Computed values

IrAgSn4 (P4/mmm, #123) was studied in HISS, where its volume equals 23 Å³/atom. Within SG4, WPtCd (P4/nmm, #129) ((001) plane strained biaxially by +1.5%) is found to have a volume of 17 Å³/atom.